First-principles data

Crystal, Space group, Case, Method, Result
Bi1 Se2, C2/m, -, an optimally tuned hybrid (PBE-based), SR exact-exchange weight from optimal tuning 23.4 %; position variance ⟨r²⟩ − ⟨r⟩² of the tuning Wannier function 3.67 Å²
Ta2AlC MAX phase, P63/mmc, (10-10) surface plane, r2SCAN, energy of hydrogen adsorption with the regularized-restored SCAN (r²SCAN) functional -0.51 eV